transition-state theory on r2SCAN+rVV10 gives the reaction O-H* + MoO2Br2 → O-MoO2Br* + HBr on amorphous Al2O3 with 7.2 OH/nm² (1.11 nm² cell, gas at 10 Pa) (remark: this method missed its lab check on sticking probabilities; includes a surface proton's move; one patch of a glass that a learned potential made; other bonds change too; the slab has a lower form) an Arrhenius activation energy of the surface reaction starting from the adsorbed state at 250 °C of 0.58 eV, a log10 of the forward prefactor in s⁻¹ at 250 °C, with the adsorbed state as the initial state of 13.3 and a log10(k/s⁻¹) from the adsorbed state at 250 °C of 7.7.

transition-state theory on rev-vdW-DF2//r2SCAN+rVV10 gives the reaction O-H* + SiMe3(NMe2) → O-SiMe3* + HNMe2 (SiMe3(NMe2) = (dimethylamino)trimethylsilane) on methylated amorphous SiO2 (a model of SiOCH), with 2.8 Si-CH3 and 1.4 OH per nm² (1.45 nm² cell, gas at 10 Pa) (remark: this method missed its lab check on sticking probabilities; one patch of a glass that a learned potential made; the slab may have a lower form) an Arrhenius activation energy of the surface reaction starting from the adsorbed state at 250 °C of 0.58 eV, a log10(k/s⁻¹) from the adsorbed state at 250 °C of 6.3, a decadic logarithm of the reverse reaction rate constant, k in s⁻¹, at 250 °C of 0.3 and a log10 of the probability of reaction per gas-surface collision at 250 °C of -5.2.

transition-state theory on ωB97M-V//r2SCAN+rVV10 gives the reaction Hf(NMe2)4 → Hf(NMe2)3* + NMe2* (Hf(NMe2)4 = tetrakis(dimethylamido)hafnium) on pristine amorphous HfO2 (1.19 nm² cell, gas at 10 Pa) (remark: r2SCAN+rVV10 missed its lab check on sticking probabilities; one patch of a glass that a learned potential made; other bonds change too; the adsorbed molecule has a nearly broken bond) an Arrhenius activation energy of the surface reaction starting from the adsorbed state at 250 °C of 0.37 eV and a log10(k/s⁻¹) from the adsorbed state at 250 °C of 9.9.

transition-state theory on ωB97M-V//r2SCAN+rVV10 predicts that the reaction C6H6N* + H2 → aniline + H* at a full inhibitor layer of aniline (bound by aniline + OH* → C6H6N* + H2O; 3.9 per nm²) on amorphous Ta2O5 with 4.7 OH/nm² (1.27 nm² cell, gas at 10 Pa) (remark: r2SCAN+rVV10 missed its lab check on layers' densities and losses; one patch of a glass that a learned potential made; the slab has a lower form) has an Arrhenius activation energy of the surface reaction starting from the adsorbed state at 250 °C of 1.54 eV, a log10(k/s⁻¹) from the adsorbed state at 250 °C of -3.4, a decadic logarithm of the reverse reaction rate constant, k in s⁻¹, at 250 °C of 7.6, an EA (Arrhenius) for volatile product desorption at 250 °C of 0.81 eV, a log10 k in s⁻¹ for the product desorption step at 250 °C of 10.4 and a log10 of the probability of reaction per gas-surface collision at 250 °C of -17.0.

transition-state theory on optB88-vdW//r2SCAN+rVV10 predicts that the reaction N-H* + Ru(C6H6)(chd) → N-Ru(C6H6)(chd·H)* (Ru(C6H6)(chd) = (benzene)(1,3-cyclohexadiene)ruthenium) at a full inhibitor layer of acetic acid (bound by AcOH + NH2* → C2H3O2* + NH3; 4.3 per nm²), less one molecule per cell, on a-Si3N4 with an areal density of 4.3 per nm² for NH2 and 4.3 per nm² for NH (1.16 nm² cell, gas at 10 Pa) (remark: not checked against measurements; a spectator ligand has slipped on or left its metal; its edge-sharing tetrahedra may be unusually reactive; one patch of a glass that a learned potential made; the slab has a lower form; with estimated vibrations) has an Arrhenius activation energy of the surface reaction starting from the adsorbed state at 250 °C of 1.82 eV, a log10(k/s⁻¹) from the adsorbed state at 250 °C of -4.3, a decadic logarithm of the reverse reaction rate constant, k in s⁻¹, at 250 °C of 7.4 and a log10 of the one-way (forward) rate per site in s⁻¹ at 250 °C, with no reverse reaction of -9.1.

transition-state theory on HSE06-D3(BJ)//r2SCAN+rVV10 predicts that the reaction RuO3(OH)* + H2 → (RuO3(OH)·H2)* (with its H-H bond parted) on hydroxylated monoclinic ZrO2(-111), with 4.5 bridging OH per nm², carrying the product of O-H* + RuO4 → O-RuO3(OH)* (1.33 nm² cell, gas at 10 Pa) (remark: not checked against measurements) has an Arrhenius activation energy of the surface reaction starting from the adsorbed state at 250 °C of 0.10 eV, a log10(k/s⁻¹) from the adsorbed state at 250 °C of 10.3, a decadic logarithm of the reverse reaction rate constant, k in s⁻¹, at 250 °C of -24.8 and a log10 of the probability of reaction per gas-surface collision at 250 °C of -3.0.

transition-state theory on rev-vdW-DF2//r2SCAN+rVV10 gives the reaction CHO2* + H2 → HCOOH + H* at a full inhibitor layer of HCOOH (bound by HCOOH → CHO2* + ½ H2; 7.6 per nm²) on bare Ru(0001) (1.57 nm² cell, gas at 10 Pa) (remark: r2SCAN+rVV10 missed its lab check on layers' densities and losses) an Arrhenius activation energy of the surface reaction starting from the adsorbed state at 250 °C of 0.83 eV, a log10(k/s⁻¹) from the adsorbed state at 250 °C of 4.6, a decadic logarithm of the reverse reaction rate constant, k in s⁻¹, at 250 °C of 12.1 and a log10 of the probability of reaction per gas-surface collision at 250 °C of -9.3.

transition-state theory on rev-vdW-DF2//r2SCAN+rVV10 predicts that the reaction RuO4 → RuO3* + O* at a full inhibitor layer of 1,3-dimethylimidazol-2-ylidene (bound by IMe → C5H7N2* + ½ H2; 3.4 per nm²) on bare Cu(111) surface (1.48 nm² cell, gas at 10 Pa) (remark: not checked against measurements; the inhibitors move aside, over an unknown barrier; with estimated vibrations) has an Arrhenius activation energy of the surface reaction starting from the adsorbed state at 250 °C of 0.91 eV, a log10(k/s⁻¹) from the adsorbed state at 250 °C of 4.5, a decadic logarithm of the reverse reaction rate constant, k in s⁻¹, at 250 °C of 7.3 and a log10 of the one-way (forward) rate per site in s⁻¹ at 250 °C, with no reverse reaction of 4.0.

transition-state theory on r2SCAN+rVV10 gives the reaction Ta(NMe2)5 → Ta(NMe2)4* + NMe2* (Ta(NMe2)5 = pentakis(dimethylamido)tantalum) on bare W(110) surface (1.13 nm² cell, gas at 10 Pa) (remark: this method missed its lab check on sticking probabilities; the adsorbed molecule has a nearly broken bond) an Arrhenius activation energy of the surface reaction starting from the adsorbed state at 250 °C of 0.12 eV, a log10 of the forward prefactor in s⁻¹ at 250 °C, with the adsorbed state as the initial state of 12.4 and a log10(k/s⁻¹) from the adsorbed state at 250 °C of 11.2.

transition-state theory on r2SCAN+rVV10 predicts that the reaction Ru(tmm)(CO)3 → Ru(tmm)(CO)2* + CO* (Ru(tmm)(CO)3 = tricarbonyl(trimethylenemethane)ruthenium) at a full inhibitor layer of benzotriazole (bound by benzotriazole → C6H4N3* + ½ H2; 5.0 per nm²), less one molecule per cell, on clean (100) surface of TiN (1.78 nm² cell, gas at 10 Pa) (remark: not checked against measurements; a higher saddle may lie on the way; from a constrained structure, not a true saddle; with estimated vibrations) has an Arrhenius activation energy of the surface reaction starting from the adsorbed state at 250 °C of 2.73 eV, a log10 of the forward prefactor in s⁻¹ at 250 °C, with the adsorbed state as the initial state of 11.3, a log10(k/s⁻¹) from the adsorbed state at 250 °C of -15.0, a decadic logarithm of the reverse reaction rate constant, k in s⁻¹, at 250 °C of 1.9 and a log10 of the one-way (forward) rate per site in s⁻¹ at 250 °C, with no reverse reaction of -25.2.

transition-state theory on ωB97M-V//r2SCAN+rVV10 gives the reaction OH* + BuSH → SBu* + H2O (BuSH = butanethiol) on amorphous WO3 with 4.1 OH per nm² (a model of tungsten's native oxide) (1.46 nm² cell, gas at 10 Pa) (remark: r2SCAN+rVV10 missed its lab check on sticking probabilities; an upper limit; from a constrained structure, not a true saddle; one patch of a glass that a learned potential made; with estimated vibrations) an Arrhenius activation energy of the surface reaction starting from the adsorbed state at 250 °C of 1.71 eV, a log10(k/s⁻¹) from the adsorbed state at 250 °C of -3.5 and a log10 of the probability of reaction per gas-surface collision at 250 °C of -13.7.

transition-state theory on ωB97M-V//r2SCAN+rVV10 predicts that the reaction O-H* + Ru(tmm)(CO)3 → O-Ru(CO)3(tmm·H)* (Ru(tmm)(CO)3 = tricarbonyl(trimethylenemethane)ruthenium) at a full inhibitor layer of pyridine (bound by pyridine + H* → C5H6N*; 1.4 per nm²) on amorphous TiO2 with 4.1 OH/nm² (1.46 nm² cell, gas at 10 Pa) (remark: not checked against measurements; a higher saddle may lie on the way; an unconfirmed saddle; one patch of a glass that a learned potential made; the reference layer relaxed to a lower form; with estimated vibrations) has an Arrhenius activation energy of the surface reaction starting from the adsorbed state at 250 °C of 1.21 eV, a log10(k/s⁻¹) from the adsorbed state at 250 °C of 1.7, a decadic logarithm of the reverse reaction rate constant, k in s⁻¹, at 250 °C of 4.4 and a log10 of the one-way (forward) rate per site in s⁻¹ at 250 °C, with no reverse reaction of -5.2.